Crystal, Case, Method, Remark, Result
"O at an interstitial site in low-density amorphous InGaZnO4, ρ = 4.75 g cm⁻³", -, HISS, "a learned potential made the glass; not checked against measurements, and a related check on crystals missed", standard deviation over sites of the transition level (0/-2) 0.22 eV; standard deviation over sites of the transition level above valence band (0/-2) 0.29 eV
Cl on Si sites of the (011) twin boundary in the C54 polymorph of TiSi2, "0.88 solute atoms per nm², with a the shortest axis and c the longest", LAK + Landauer transport, the same calculation in r2SCAN missed its lab check on pure metals' clean boundaries; may not be converged, specific resistance added to the clean boundary's 0.178 fΩ m²; specific resistance 0.988 fΩ m²; mean electron reflection probability 37.8 %; Landauer conductance per area 0.3828 ×10¹⁵ S/m²
the gas-phase dissociation IrH2F⁻ → IrH2 + F⁻, -, ωB97M-V//ωB97X-D3(BJ), not checked against measurements, dissociation energy at 0 K 3.00 eV
"hydroxylated monoclinic HfO2(-111), with 2.3 terminal OH and 2.3 bridging OH per nm²", "reaction O-H* + AlCl3 → O-AlCl2* + HCl (first ligand exchange), 1.31 nm² cell", r²SCAN+rVV10, this method missed its lab check on barriers; other bonds change too; the saddle covers only part of the step; the saddle may be that of another motion, "activation barrier (from the start of the path) 0.00 eV; transition-state energy (relative to the separated reactants) -2.13 eV; overall barrier (largest rise from any state to a later one, desorption included) 1.40 eV"
SnCl4 + BH3 → SnHCl3 + BH2Cl (gas-phase ligand exchange), -, transition-state theory with Eckart tunneling on CCSD(T)//ωB97X-D3(BJ), "not checked against measurements; overstated, as the saddle lies below the reactants; its basis overbinds saddles with such heavy atoms, so the barrier is probably too low", "log10 of the rate constant in cm³ molecule⁻¹ s⁻¹ (100 °C, high-pressure limit) -14.3; log10 of the rate constant in cm³ molecule⁻¹ s⁻¹ (200 °C, high-pressure limit) -14.0; log10 of the rate constant in cm³ molecule⁻¹ s⁻¹ (300 °C, high-pressure limit) -13.7; log10 of the rate constant in cm³ molecule⁻¹ s⁻¹ (400 °C, high-pressure limit) -13.5"
regular Ga-O bond near the a-Al2O3/a-InGaZnO4 interface, "2.3 Å into the amorphous InGaZnO4 from interface 1, total charge 0, reaction: among the atoms of Ga-O + H2, a step that breaks Ga-O, In-O, In-O, In-O, Zn-O, Zn-O, Zn-O, O-Al and H-H and forms In-O, In-O, Zn-O, Zn-H, Zn-O, O-H and O-Al", RPBE, one path at one site in one model; may include a change elsewhere in the stack; not checked against measurements, reaction energy (final less initial state) 0.92 eV
organosilicate glass (SiCOH) with CH3/Si = 2/3 (Si27C18O45H54 model), "reaction Si-CH3 + HCl → Si-Cl + CH4 of one molecule with one Si-CH3 bond, at the bond with the lowest transition state found", r²SCAN+rVV10, "barely checked against measurements; the glass is a bond-switching model; probably about 0.2 eV too low, to judge by coupled cluster on molecules", activation barrier (from the molecule's lowest state beside the bond) 1.64 eV
SiClCH₃(a) → SiCH₃(a) + Cl(a) on the Co(0001) facet, -, r²SCAN+rVV10//rev-vdW-DF2, the same calculation in rev-vdW-DF2 missed its lab check, activation barrier from the adsorbed reactant 0.08 eV
gaseous HfCl(NMe2)3, name: chlorotris(dimethylamido)hafnium, ωB97M-V//ωB97X-D3(BJ), not checked against measurements; the ion is at best metastable; a dipole-bound anion wouldn't show in this basis, adiabatic electron affinity -0.43 eV
B at the Σ3 (112)[1-10] symmetric tilt grain boundary in fcc Ir, "interstitial, 5.52 solute atoms per nm²", PBEsol + Landauer transport, the same calculation in r2SCAN missed its lab check on pure metals' clean boundaries; may not be converged, specific resistance added to the clean boundary's -0.051 fΩ m²; specific resistance 0.512 fΩ m²; mean electron reflection probability 50.7 %; Landauer conductance per area 0.9910 ×10¹⁵ S/m²
amorphous phase of In-Ga-Zn-O with 2:1:1 cation stoichiometry, "Zn atom (bonded to 5 O; 3.73 Å from the defect) at an O vacancy (charge +2; the missing O was bonded to 2 Ga and 1 Zn; nearest metals Zn at 2.0 Å, Ga at 2.2 Å, Ga at 2.3 Å, Ga at 2.5 Å and Ga at 3.3 Å)", r2SCAN meta-GGA, "not checked against measurements; a learned potential made the glass; without the cell's charged background, about 0.2 eV higher per unit of positive charge; with the core hole its sign may differ", initial-state Zn 1s binding-energy shift (relative to its element's mean in the defect-free film) 0.11 eV; initial-state Zn 1s binding-energy shift (relative to the same atom without the defect) -0.04 eV
layered hexagonal (held flat) GaN with Ca on 12.5% of the cation sites and Hf on 12.5% of the cation sites, "stress-free, one quasi-random Ga36Ca6Hf6N48 cell", r²SCAN+rVV10, -, mean Bader charge of Ga 1.66 e; mean Bader charge of Hf 2.37 e; mean Bader charge of Ca 1.43 e; mean Bader charge of N -1.72 e